Relaxed structures from a DFT study of interstitial C near the interface of nitrided SiO2 on 4H-SiC(11-20)

They can include metastable forms and reference structures, such as a clean host or a free molecule. Learned potentials proposed many of the starting structures, and made any amorphous part.

A periodic cell (C69H4N12O60Si107), relaxed in r2SCAN:
252
Lattice="10.6618 0 0 0 10.0772 0 0.2082 1.0451 27.3764" pbc="T T T"
Si 1.002 2.325 0.429
C 2.851 1.969 0.543
Si 2.724 0.062 0.62
Si 9.74 5.634 0.624
Si 8.015 0.406 0.73
C 0.764 4.903 0.72
Si 6.197 7.822 0.703
C 6.304 9.695 0.714
Si 6.295 2.858 0.769
Si 4.598 5.265 0.781
Si 0.896 7.852 0.805
N 7.881 2.162 0.886
N 6.225 4.609 0.902
N 4.628 7.02 0.907
N 9.895 7.343 0.891
N 1.055 9.589 0.905
C 0.081 2.096 2.097
Si 8.956 2.802 2.127
C 8.938 4.714 2.11
Si 0.086 0.218 2.208
Si 5.398 0.262 2.218
C 5.379 2.146 2.24
Si 3.606 2.711 2.186
C 3.61 4.618 2.228
Si 1.871 5.296 2.224
Si 7.159 5.297 2.212
C 1.874 7.169 2.241
C 7.189 7.188 2.165
Si 3.659 7.732 2.225
Si 8.935 7.881 2.227
C 3.66 9.618 2.165
C 8.953 9.749 2.188
Si 2.734 0.206 3.721
C 2.714 2.106 3.717
C 8.094 2.186 3.732
Si 0.941 2.746 3.685
C 0.931 4.642 3.725
Si 9.822 5.307 3.713
Si 6.295 7.806 3.746
C 6.302 9.701 3.746
Si 8.078 0.287 3.751
Si 6.295 2.776 3.758
C 6.296 4.666 3.769
Si 4.509 5.261 3.772
C 4.521 7.159 3.781
C 9.83 7.207 3.755
Si 0.963 7.799 3.773
C 0.951 9.684 3.766
Si 0.07 0.249 5.295
Si 5.404 0.244 5.282
C 0.068 2.143 5.257
C 5.398 2.139 5.285
Si 3.613 2.747 5.27
Si 8.957 2.778 5.28
C 3.608 4.636 5.293
C 8.953 4.667 5.27
Si 1.831 5.27 5.279
Si 7.176 5.291 5.296
C 1.845 7.167 5.298
C 7.181 7.185 5.283
Si 3.625 7.792 5.3
Si 8.954 7.814 5.296
C 3.625 9.683 5.275
C 8.954 9.704 5.287
C 2.728 2.134 6.818
C 8.061 2.147 6.822
Si 0.951 2.76 6.808
Si 6.282 2.766 6.823
C 0.948 4.648 6.819
C 6.282 4.655 6.829
Si 4.502 5.277 6.829
Si 9.838 5.288 6.816
C 4.51 7.174 6.836
C 9.842 7.183 6.829
Si 0.956 7.8 6.83
Si 6.286 7.804 6.821
C 0.956 9.69 6.835
C 6.286 9.693 6.821
Si 2.731 10.318 6.821
Si 8.064 10.33 6.825
C 5.39 2.141 8.355
C 10.723 2.137 8.353
Si 3.613 2.761 8.364
Si 8.946 2.764 8.365
C 3.613 4.65 8.364
C 8.947 4.653 8.357
Si 1.837 5.28 8.359
Si 7.171 5.286 8.364
C 1.846 7.175 8.359
C 7.177 7.179 8.353
Si 3.621 7.801 8.371
Si 8.953 7.803 8.362
C 3.618 9.691 8.365
C 8.951 9.693 8.364
Si 0.066 10.321 8.376
Si 5.395 10.324 8.355
C 2.719 2.138 9.912
C 8.051 2.14 9.908
Si 0.94 2.756 9.901
Si 6.274 2.767 9.892
C 0.945 4.646 9.896
C 6.28 4.655 9.9
Si 4.505 5.283 9.9
Si 9.83 5.278 9.9
C 4.516 7.18 9.909
C 9.846 7.174 9.893
Si 0.962 7.797 9.896
Si 6.293 7.804 9.89
C 0.954 9.687 9.926
C 6.285 9.692 9.884
Si 2.73 10.319 9.912
Si 8.063 10.323 9.902
C 10.711 2.132 11.439
C 5.388 2.151 11.424
C 8.93 4.644 11.447
C 3.625 4.659 11.437
Si 1.839 5.27 11.429
Si 7.157 5.289 11.44
C 1.855 7.176 11.418
C 7.184 7.185 11.42
Si 8.971 7.802 11.429
C 8.946 9.694 11.444
Si 5.405 10.326 11.415
Si 8.926 2.749 11.462
Si 3.599 2.767 11.456
Si 3.636 7.801 11.453
C 3.617 9.698 11.458
Si 10.724 10.311 11.477
C 2.671 2.146 13.038
C 8.025 2.128 13.041
Si 0.896 2.723 13.01
Si 6.256 2.773 12.982
C 0.936 4.627 12.976
C 6.271 4.663 13.019
Si 4.487 5.292 12.999
Si 9.849 5.285 12.96
C 4.558 7.174 13.019
C 9.893 7.173 12.96
Si 1 7.79 12.975
Si 6.324 7.799 12.979
C 6.298 9.694 12.954
Si 2.71 10.339 13.006
Si 8.075 10.301 13.012
C 0.955 9.678 13.077
N 2.018 7.107 14.241
N 10.58 2.005 14.324
N 5.228 2.144 14.258
N 3.496 4.627 14.313
N 7.327 7.139 14.28
N 9.013 9.581 14.349
Si 1.887 5.372 14.411
Si 8.941 7.819 14.44
Si 5.349 10.457 14.371
Si 8.996 2.766 14.539
Si 3.646 2.874 14.47
C 9.002 4.67 14.547
Si 7.244 5.38 14.471
Si 3.593 7.823 14.484
C 3.652 9.688 14.484
Si 10.603 10.329 14.561
H 3.144 10.045 15.39
O 6.344 10.109 15.582
O 0.923 5.155 15.729
H 8.416 2.27 15.806
O 6.465 4.926 15.815
O 9.649 7.111 15.751
Si 9.984 5.5 15.918
O 4.181 7.319 15.913
O 3.14 2.519 15.995
O 0.445 9.884 16.074
O 4.149 4.675 17.126
Si 5.733 5.04 17.234
Si 6.39 10.011 17.164
Si 3.324 3.317 17.413
O 9.545 5.053 17.41
Si 4.633 7.586 17.439
O 5.141 9.107 17.635
O 7.782 9.348 17.575
Si 0.528 9.961 17.707
O 6.397 1.408 17.772
O 5.834 6.554 17.775
O 0.385 1.436 18.102
O 1.886 3.575 18.076
O 6.395 3.988 18.26
O 1.947 9.418 18.259
O 4.204 2.497 18.511
O 3.416 7.321 18.47
O 10.078 9.139 18.57
Si 5.812 2.553 18.72
Si 0.931 2.649 19.001
Si 9.862 5.004 18.993
Si 8.523 9.277 19.001
O 0.423 6.016 19.348
Si 2.724 8.492 19.343
O 10.302 3.514 19.438
O 7.879 8.006 19.757
O 8.595 5.471 19.896
O 8.253 10.571 19.951
O 3.92 9.31 20.053
O 6.283 2.301 20.229
O 1.798 2.133 20.258
O 1.758 7.898 20.504
Si 8.401 6.851 20.743
Si 0.633 6.777 20.768
Si 7.187 1.18 20.97
O 9.861 7.383 21.239
Si 4.537 9.77 21.468
O 6.13 10.112 21.458
Si 2.348 1.825 21.73
O 3.754 1.053 21.821
O 1.007 5.726 21.95
O 7.391 6.629 21.974
O 8.032 1.948 22.126
O 1.19 0.937 22.452
O 4.213 8.586 22.521
O 2.645 3.174 22.584
O 9.636 4.128 22.637
O 6.949 4.208 22.881
Si 8.282 3.282 23.026
Si 10.81 5.133 23.198
Si 6.762 5.785 23.218
O 5.228 6.295 23.479
Si 4.833 7.851 23.815
Si 1.016 10.823 24.049
O 10.158 6.319 24.056
O 6.238 8.572 24.081
Si 2.341 3.369 24.162
O 1.174 4.464 24.241
O 10.12 10.801 24.412
O 1.809 9.52 24.548
O 8.529 2.824 24.569
O 7.599 5.999 24.59
O 1.761 1.989 24.767
O 8.779 8.309 24.84
O 7.504 10.57 24.948
O 3.618 3.747 25.066
Si 8.973 6.719 25.051
O 3.873 8.091 25.107
Si 7.349 8.986 25.141
Si 8.85 1.359 25.169
Si 2.766 9.078 25.771
Si 4.08 3.939 26.603
O 9.215 6.361 26.599
O 6.926 8.447 26.604
O 3.393 10.352 26.624
O 9.116 1.27 26.756
H 0.57 2.53 26.805
O 5.654 3.48 26.799
O 1.798 8.31 26.822
O 4.102 5.565 26.876
H 5.977 11.101 27.203
N 0.847 4.946 27.316

A periodic cell (C69H4N12O60Si107), relaxed in r2SCAN:
252
Lattice="10.6618 0 0 0 10.0772 0 0.2082 1.0451 27.3764" pbc="T T T"
Si 2.626 0.177 0.611
C 2.711 2.133 0.57
Si 0.932 2.876 0.65
Si 8.005 0.398 0.736
Si 9.925 5.364 0.689
Si 6.174 7.816 0.691
C 6.29 9.689 0.701
Si 6.256 2.853 0.795
Si 4.572 5.283 0.789
Si 0.854 7.855 0.801
N 7.839 2.147 0.921
N 0.851 4.627 0.892
N 6.195 4.605 0.909
N 4.592 7.04 0.898
N 9.943 7.116 0.924
N 0.99 9.619 0.856
C 0.022 2.125 2.148
C 8.914 4.662 2.146
C 3.602 9.659 2.138
Si 0.056 0.243 2.184
Si 5.362 0.262 2.204
Si 3.568 2.745 2.211
Si 8.894 2.775 2.19
C 3.566 4.642 2.231
Si 1.798 5.265 2.222
Si 7.147 5.282 2.209
C 1.853 7.15 2.218
C 7.168 7.169 2.152
Si 3.624 7.754 2.211
Si 8.939 7.79 2.2
C 8.944 9.695 2.17
C 5.332 2.145 2.255
Si 2.704 0.218 3.72
Si 8.052 0.246 3.745
C 2.678 2.118 3.735
Si 0.902 2.752 3.734
Si 9.802 5.279 3.739
Si 6.273 7.798 3.735
C 0.923 9.685 3.748
C 6.269 9.689 3.734
C 8.046 2.147 3.763
Si 6.255 2.766 3.773
C 0.918 4.644 3.767
C 6.267 4.66 3.77
Si 4.477 5.273 3.772
C 4.494 7.174 3.769
C 9.808 7.182 3.762
Si 0.935 7.793 3.761
Si 0.044 0.239 5.291
Si 5.378 0.239 5.279
C 5.365 2.134 5.298
C 10.696 2.132 5.286
Si 3.584 2.751 5.283
Si 8.923 2.76 5.299
C 3.588 4.641 5.3
C 8.922 4.65 5.286
Si 1.811 5.272 5.297
Si 7.148 5.283 5.298
C 1.824 7.17 5.293
C 7.157 7.177 5.278
Si 3.602 7.797 5.296
Si 8.932 7.8 5.296
C 3.598 9.685 5.272
C 8.929 9.688 5.287
C 2.702 2.133 6.828
C 8.034 2.137 6.838
Si 0.926 2.757 6.826
Si 6.256 2.762 6.831
C 0.927 4.646 6.834
C 6.26 4.65 6.834
Si 4.483 5.277 6.833
Si 9.816 5.28 6.826
C 4.489 7.174 6.832
C 9.821 7.174 6.829
Si 0.935 7.797 6.828
Si 6.265 7.8 6.817
C 0.933 9.686 6.833
C 6.263 9.688 6.818
Si 2.709 10.317 6.822
Si 8.041 10.32 6.826
C 5.368 2.138 8.362
C 10.702 2.134 8.366
Si 3.593 2.76 8.371
Si 8.925 2.759 8.375
C 3.595 4.649 8.368
C 8.927 4.648 8.365
Si 1.819 5.279 8.366
Si 7.153 5.283 8.365
C 1.828 7.174 8.358
C 7.159 7.176 8.35
Si 3.603 7.8 8.369
Si 8.935 7.799 8.362
C 3.598 9.69 8.364
C 8.933 9.688 8.365
Si 5.376 10.321 8.354
Si 10.709 10.318 8.377
C 2.702 2.137 9.918
C 8.034 2.137 9.916
Si 0.923 2.755 9.908
Si 6.257 2.765 9.895
C 0.93 4.644 9.902
C 6.264 4.653 9.901
Si 4.49 5.283 9.9
Si 9.815 5.276 9.903
C 4.501 7.18 9.906
C 9.831 7.172 9.893
Si 0.947 7.796 9.895
Si 6.277 7.803 9.887
C 0.938 9.685 9.926
C 6.269 9.69 9.884
Si 2.714 10.318 9.914
Si 8.047 10.32 9.904
C 10.697 2.131 11.445
C 5.374 2.15 11.426
C 8.918 4.643 11.449
C 3.612 4.659 11.438
Si 1.827 5.27 11.431
Si 7.145 5.289 11.437
C 1.843 7.177 11.416
C 7.172 7.185 11.416
Si 8.959 7.802 11.427
C 8.934 9.694 11.445
Si 5.391 10.326 11.415
Si 8.913 2.749 11.466
Si 3.586 2.767 11.46
Si 3.624 7.802 11.45
C 3.604 9.698 11.459
Si 10.711 10.311 11.478
C 2.661 2.147 13.044
C 8.014 2.129 13.043
Si 0.886 2.725 13.013
Si 6.247 2.775 12.98
C 0.927 4.629 12.977
C 6.262 4.664 13.013
Si 4.478 5.293 12.998
Si 9.841 5.286 12.958
C 4.549 7.175 13.015
C 9.884 7.174 12.958
Si 0.991 7.792 12.974
Si 6.314 7.801 12.975
C 6.288 9.695 12.953
Si 2.701 10.34 13.009
Si 8.064 10.301 13.012
C 0.946 9.68 13.078
N 2.011 7.11 14.239
N 10.569 2.009 14.326
N 5.222 2.147 14.255
N 3.49 4.629 14.314
N 7.32 7.143 14.274
N 9.006 9.582 14.349
Si 1.881 5.374 14.409
Si 8.933 7.821 14.437
Si 5.346 10.462 14.373
Si 8.986 2.77 14.539
Si 3.642 2.877 14.471
C 8.996 4.672 14.545
Si 7.24 5.383 14.457
Si 3.587 7.824 14.479
C 3.649 9.69 14.486
Si 10.594 10.334 14.56
H 3.139 10.044 15.393
O 6.359 10.134 15.578
O 0.919 5.157 15.727
O 9.642 7.113 15.747
H 8.407 2.277 15.808
O 6.455 4.929 15.792
Si 9.98 5.503 15.913
O 4.182 7.317 15.904
O 3.16 2.52 16.003
O 0.441 9.902 16.073
O 4.165 4.689 17.131
Si 5.749 5.055 17.22
Si 6.409 10.017 17.159
Si 3.356 3.322 17.417
O 9.553 5.052 17.407
Si 4.651 7.597 17.422
O 5.145 9.123 17.607
O 7.782 9.317 17.577
Si 0.538 9.969 17.704
O 6.436 1.406 17.786
O 5.859 6.572 17.753
O 0.4 1.437 18.131
O 1.916 3.574 18.074
O 6.434 4.006 18.23
O 1.969 9.429 18.229
O 4.25 2.512 18.512
O 3.449 7.338 18.468
O 10.093 9.129 18.554
Si 5.861 2.576 18.71
Si 0.965 2.657 19.009
Si 9.906 5.024 18.983
Si 8.539 9.267 18.997
O 0.467 6.05 19.304
Si 2.762 8.527 19.319
O 10.349 3.54 19.445
O 7.896 8.019 19.798
O 8.652 5.493 19.899
O 8.292 10.588 19.912
O 3.949 9.368 20.017
O 6.363 2.368 20.216
O 1.855 2.157 20.258
O 1.809 7.936 20.488
Si 0.688 6.807 20.725
Si 8.465 6.862 20.763
Si 7.25 1.218 20.937
O 9.928 7.427 21.207
Si 4.585 9.793 21.434
O 6.161 10.184 21.414
Si 2.363 1.85 21.745
O 3.729 1.007 21.873
O 1.062 5.742 21.89
O 7.529 6.583 22.034
O 8.124 1.932 22.1
O 4.413 8.541 22.44
O 1.136 1.055 22.461
O 2.692 3.18 22.616
O 9.774 4.069 22.613
Si 8.422 3.236 23.023
O 7.095 4.176 22.952
Si 0.219 5.16 23.15
Si 6.906 5.753 23.291
O 5.368 6.281 23.509
Si 5.095 7.879 23.738
O 6.57 8.487 23.942
O 10.132 6.314 23.96
Si 1.088 10.886 24.058
Si 2.353 3.429 24.181
O 1.272 4.605 24.229
O 2.149 9.722 24.386
O 8.716 2.727 24.541
O 10.248 10.62 24.538
O 7.69 5.96 24.698
O 1.639 2.126 24.819
O 4.245 8.329 25.049
O 7.641 10.487 24.999
O 3.641 3.745 25.085
Si 8.979 1.283 25.21
Si 9.112 6.598 25.161
O 8.944 8.206 25.155
Si 7.492 8.899 25.185
Si 3.056 9.247 25.643
O 1.245 7.299 25.984
C 1.766 8.254 26.543
Si 4.039 3.994 26.626
O 9.461 6.014 26.631
O 6.849 8.412 26.583
O 3.435 10.517 26.634
O 9.183 1.311 26.806
O 5.589 3.475 26.843
H 0.4 3.612 26.79
O 4.096 5.624 26.854
H 5.965 11.092 27.188

A periodic cell (C69H4N12O60Si107), relaxed in r2SCAN:
252
Lattice="10.6618 0 0 0 10.0772 0 0.2082 1.0451 27.3764" pbc="T T T"
C 0.404 4.308 0.274
C 2.738 2.033 0.522
Si 0.864 2.505 0.455
Si 9.628 5.454 0.518
Si 2.66 0.094 0.593
Si 8.003 0.385 0.716
Si 6.198 7.822 0.696
C 6.292 9.691 0.716
Si 6.272 2.847 0.773
Si 4.611 5.278 0.817
Si 0.932 7.78 0.817
N 7.863 2.139 0.891
N 6.229 4.597 0.911
N 4.636 7.033 0.918
N 9.982 7.129 0.898
N 1.02 9.539 0.886
N 1.412 4.511 1.026
C 0.037 2.081 2.122
C 8.929 4.663 2.115
C 7.208 7.165 2.147
C 3.641 9.649 2.142
Si 0.077 0.2 2.188
Si 5.383 0.27 2.21
C 5.353 2.149 2.241
Si 3.575 2.748 2.186
Si 8.921 2.76 2.159
Si 7.163 5.275 2.221
Si 3.683 7.763 2.235
Si 8.975 7.801 2.194
C 8.959 9.69 2.151
C 3.697 4.655 2.31
C 1.913 7.186 2.283
Si 1.992 5.342 2.364
Si 2.73 0.219 3.713
Si 8.08 0.252 3.735
C 2.707 2.118 3.72
C 8.077 2.152 3.744
Si 0.936 2.746 3.689
Si 9.846 5.293 3.703
Si 6.317 7.805 3.741
C 6.3 9.696 3.735
Si 6.284 2.765 3.763
C 0.958 4.645 3.757
C 6.332 4.657 3.794
Si 4.568 5.278 3.817
C 4.548 7.178 3.793
C 9.848 7.191 3.751
Si 0.976 7.809 3.788
C 0.948 9.688 3.761
Si 0.072 0.25 5.291
Si 5.407 0.243 5.277
C 0.068 2.141 5.264
C 5.394 2.137 5.29
Si 3.613 2.754 5.274
Si 8.957 2.767 5.282
C 3.627 4.644 5.314
C 8.975 4.657 5.269
Si 1.847 5.274 5.31
Si 7.204 5.286 5.308
C 1.859 7.171 5.311
C 7.197 7.182 5.283
Si 3.639 7.802 5.306
Si 8.968 7.805 5.292
C 3.625 9.69 5.271
C 8.959 9.694 5.279
C 2.73 2.137 6.822
C 8.064 2.143 6.824
Si 0.954 2.759 6.814
Si 6.285 2.766 6.825
C 0.96 4.647 6.837
C 6.296 4.655 6.836
Si 4.516 5.281 6.845
Si 9.851 5.284 6.819
C 4.521 7.178 6.843
C 9.853 7.179 6.828
Si 0.966 7.803 6.837
Si 6.297 7.804 6.82
C 0.959 9.692 6.834
C 6.29 9.692 6.817
Si 2.734 10.322 6.819
Si 8.068 10.326 6.819
C 0.064 2.138 8.357
C 5.394 2.142 8.357
Si 3.617 2.763 8.367
Si 8.95 2.763 8.367
C 3.622 4.652 8.375
C 8.955 4.652 8.36
Si 1.847 5.282 8.371
Si 7.181 5.286 8.369
C 1.854 7.177 8.366
C 7.185 7.18 8.355
Si 3.629 7.804 8.375
Si 8.96 7.803 8.361
C 3.622 9.694 8.364
C 8.956 9.692 8.36
Si 0.07 10.322 8.375
Si 5.4 10.325 8.352
C 2.723 2.14 9.914
C 8.054 2.141 9.909
Si 0.943 2.758 9.904
Si 6.277 2.768 9.893
C 0.951 4.647 9.902
C 6.286 4.657 9.904
Si 4.512 5.286 9.907
Si 9.836 5.279 9.903
C 4.523 7.183 9.914
C 9.851 7.175 9.894
Si 0.967 7.799 9.899
Si 6.299 7.806 9.891
C 0.957 9.689 9.925
C 6.289 9.694 9.882
Si 2.733 10.321 9.911
Si 8.066 10.324 9.899
C 10.713 2.134 11.441
C 5.391 2.153 11.424
C 8.934 4.645 11.448
C 3.629 4.662 11.442
Si 1.843 5.272 11.434
Si 7.162 5.291 11.443
C 1.86 7.179 11.421
C 7.188 7.187 11.422
Si 8.974 7.804 11.429
C 8.948 9.696 11.441
Si 5.407 10.328 11.412
Si 3.602 2.77 11.458
Si 8.929 2.751 11.463
Si 3.64 7.804 11.457
C 3.62 9.701 11.458
Si 10.725 10.314 11.475
C 2.672 2.15 13.038
C 8.026 2.131 13.041
Si 0.898 2.727 13.011
Si 6.257 2.776 12.983
C 0.939 4.63 12.979
C 6.274 4.666 13.021
Si 4.49 5.295 13.004
Si 9.851 5.288 12.961
C 4.561 7.178 13.027
C 9.896 7.175 12.961
Si 1.003 7.793 12.976
Si 6.326 7.803 12.98
C 6.298 9.698 12.95
Si 2.709 10.342 13.004
Si 8.074 10.304 13.008
C 0.956 9.681 13.074
N 2.019 7.111 14.243
N 10.581 2.009 14.324
N 5.228 2.147 14.259
N 3.499 4.631 14.316
N 7.33 7.143 14.281
N 9.012 9.584 14.345
Si 1.889 5.376 14.413
Si 8.942 7.822 14.439
Si 5.345 10.46 14.365
Si 8.997 2.769 14.539
Si 3.646 2.878 14.47
C 9.004 4.673 14.548
Si 7.245 5.383 14.471
Si 3.592 7.829 14.491
C 3.649 9.693 14.481
Si 10.601 10.332 14.555
H 3.143 10.054 15.387
O 6.332 10.098 15.577
O 0.927 5.158 15.731
O 9.651 7.116 15.749
H 8.418 2.273 15.806
O 6.458 4.932 15.811
Si 9.987 5.505 15.915
O 4.166 7.337 15.931
O 3.134 2.526 15.995
O 0.439 9.885 16.066
O 4.139 4.685 17.126
Si 5.724 5.047 17.229
Si 6.386 10.021 17.157
Si 3.313 3.326 17.413
O 9.551 5.057 17.406
Si 4.631 7.596 17.456
O 7.793 9.381 17.552
O 5.151 9.113 17.656
Si 0.523 9.956 17.697
O 6.383 1.423 17.753
O 5.832 6.559 17.774
O 0.395 1.429 18.101
O 1.875 3.58 18.079
O 1.935 9.391 18.236
O 6.385 3.995 18.255
O 4.191 2.506 18.511
O 3.429 7.324 18.503
O 10.074 9.14 18.566
Si 5.801 2.561 18.71
Si 0.921 2.649 19.001
Si 9.851 4.995 18.99
Si 8.518 9.286 18.984
Si 2.7 8.492 19.349
O 10.279 3.5 19.427
O 0.411 5.994 19.378
O 7.862 8.004 19.707
O 8.569 5.463 19.869
O 8.244 10.567 19.949
O 3.865 9.361 20.048
O 6.275 2.304 20.215
O 1.775 2.15 20.273
O 1.726 7.899 20.506
Si 8.361 6.847 20.701
Si 0.6 6.779 20.787
Si 7.171 1.18 20.958
O 9.812 7.375 21.234
O 6.107 10.114 21.437
Si 4.505 9.815 21.453
Si 2.334 1.851 21.744
O 3.765 1.12 21.812
O 7.308 6.631 21.894
O 0.965 5.757 21.999
O 8.007 1.951 22.118
O 1.208 0.926 22.468
O 4.146 8.639 22.502
O 2.592 3.203 22.605
O 9.578 4.153 22.63
O 6.879 4.206 22.814
Si 8.222 3.299 23.004
Si 6.665 5.787 23.127
Si 10.749 5.14 23.223
O 5.139 6.317 23.388
Si 4.773 7.871 23.772
O 6.182 8.58 24.043
O 10.086 6.298 24.113
Si 0.985 10.834 24.063
Si 2.295 3.385 24.186
O 1.097 4.454 24.277
O 10.075 10.854 24.367
O 7.486 6.013 24.498
O 8.458 2.855 24.556
O 1.721 9.515 24.601
O 1.742 1.992 24.787
O 8.707 8.317 24.787
O 7.452 10.594 24.893
Si 8.836 6.724 25.009
Si 8.796 1.382 25.135
O 3.569 3.804 25.076
O 3.833 8.104 25.075
Si 7.287 9.013 25.101
Si 2.741 9.078 25.777
Si 4.035 3.969 26.619
O 8.925 6.357 26.572
O 6.882 8.485 26.571
O 3.36 10.367 26.611
O 9.067 1.254 26.718
H 0.459 2.66 26.829
O 5.603 3.476 26.814
O 1.851 8.249 26.847
O 4.104 5.592 26.911
H 5.963 11.087 27.202
